PBEsol on r2SCAN geometries predicts that rhenium diffusing by the vacancy mechanism in hexagonal ZrB2 (space group P6/mmm) (on Zr's site, paired with a vacancy of Zr, rich limits set by the pure elements or spontaneous vacancies, ignoring other compounds) (remark: the same calculation in r2SCAN missed its lab check; may not be converged with the cell's size; diffusion in real samples may be far faster) has an activation energy of diffusion with equilibrium vacancies, Zr-rich of 11.10 eV and an activation energy of diffusion with equilibrium vacancies, B-rich of 7.86 eV. PBEsol on r2SCAN geometries gives gold diffusing by the vacancy mechanism in cubic AlRh (space group Pm-3m) (on Rh's site, paired with a vacancy of Rh, rich limits set by the pure elements or spontaneous vacancies, ignoring other compounds) (remark: the same calculation in r2SCAN missed its lab check; an upper bound; diffusion in real samples may be far faster) an activation energy of diffusion with equilibrium vacancies, Rh-rich of 5.14 eV and an activation energy of diffusion with equilibrium vacancies, Al-rich of 3.20 eV. PBEsol on r2SCAN geometries gives lithium diffusing by the vacancy mechanism in hexagonal Hf (space group P6_3/mmc) (on Hf's site, paired with a vacancy of Hf) (remark: the same calculation in r2SCAN missed its lab check on differences between solutes) a diffusion activation energy at the equilibrium vacancy concentration of 3.17 eV and a Q at fixed vacancy concentration of 0.82 eV. r2SCAN gives platinum diffusing by the vacancy mechanism in orthorhombic RhSi (space group Pnma) (on Rh's site, paired with a vacancy of Rh, axes b < a < c, rich limits set by the pure elements or spontaneous vacancies, ignoring other compounds) (remark: this method missed its lab check; diffusion in real samples may be far faster) an activation energy of diffusion with equilibrium vacancies, Rh-rich of 5.85 eV and an activation energy of diffusion with equilibrium vacancies, Si-rich of 4.16 eV. optB86b-vdW on r2SCAN geometries gives palladium diffusing by the vacancy mechanism in hexagonal NbN (space group P-6m2) (on Nb's site, paired with a vacancy of Nb, rich limits set by the pure elements or spontaneous vacancies, ignoring other compounds) (remark: the same calculation in r2SCAN missed its lab check; diffusion in real samples may be far faster) an activation energy of diffusion with equilibrium vacancies, Nb-rich of 5.81 eV and an activation energy of diffusion with equilibrium vacancies, N-rich of 3.14 eV. PBEsol on r2SCAN geometries predicts that titanium-vacancy-assisted migration of titanium-site antimony in tetragonal Ti2CN (space group I4_1/amd) (an ordered alloy) (remark: the same calculation in r2SCAN missed its lab check; diffusion in real samples may be far faster) has an activation energy of diffusion with equilibrium vacancies, referenced to bulk Ti of 10.11 eV. r2SCAN gives Zr migration by the vacancy mechanism in HfC (space group Fm-3m) (on Hf's site, paired with a vacancy of Hf, rich limits set by the pure elements or spontaneous vacancies, ignoring other compounds) (remark: this method missed its lab check; a lower path may be missing; diffusion in real samples may be far faster) an activation energy of diffusion with equilibrium vacancies, Hf-rich of 13.21 eV and an activation energy of diffusion with equilibrium vacancies, C-rich of 11.77 eV. optB86b-vdW on r2SCAN geometries predicts that titanium diffusing by the vacancy mechanism in hexagonal TaN (space group P-62m) (on Ta's site, paired with a vacancy of Ta, rich limits set by the pure elements or spontaneous vacancies, ignoring other compounds) (remark: the same calculation in r2SCAN missed its lab check; may not be converged with the cell's size; diffusion in real samples may be far faster) has an activation energy of diffusion with equilibrium vacancies, Ta-rich of 6.81 eV and an activation energy of diffusion with equilibrium vacancies, N-rich of 4.13 eV. optB86b-vdW on r2SCAN geometries predicts that germanium diffusing by the vacancy mechanism in trigonal Al3Ni2 (space group P-3m1) (on Al's site, paired with a vacancy of Al, rich limits set by the pure elements or spontaneous vacancies, ignoring other compounds) (remark: the same calculation in r2SCAN missed its lab check; an upper bound; diffusion in real samples may be far faster) has an activation energy of diffusion with equilibrium vacancies, Ni-rich of 2.46 eV and an activation energy of diffusion with equilibrium vacancies, Al-rich of 3.49 eV. r2SCAN predicts that bismuth diffusing by the vacancy mechanism in cubic AlNi (space group Pm-3m) (on Al's site, paired with a vacancy of Al, rich limits set by the pure elements or spontaneous vacancies, ignoring other compounds) (remark: this method missed its lab check; an upper bound; diffusion in real samples may be far faster) has an activation energy of diffusion with equilibrium vacancies, Ni-rich of 2.54 eV and an activation energy of diffusion with equilibrium vacancies, Al-rich of 3.60 eV. r2SCAN predicts that lanthanum diffusing by the vacancy mechanism in cubic Nb (space group Im-3m) (on Nb's site, paired with a vacancy of Nb) (remark: this method missed its lab check on differences between solutes) has a diffusion activation energy at the equilibrium vacancy concentration of 2.90 eV and a Q at fixed vacancy concentration of 0.12 eV. r2SCAN predicts that rhodium diffusing by the vacancy mechanism in orthorhombic Ni2Si (space group Pnma) (on Ni's site, paired with a vacancy of Ni, axes b < a < c, rich limits set by the pure elements or spontaneous vacancies, ignoring other compounds) (remark: this method missed its lab check; diffusion in real samples may be far faster) has an activation energy of diffusion with equilibrium vacancies, Ni-rich of 2.30 eV and an activation energy of diffusion with equilibrium vacancies, Si-rich of 1.51 eV.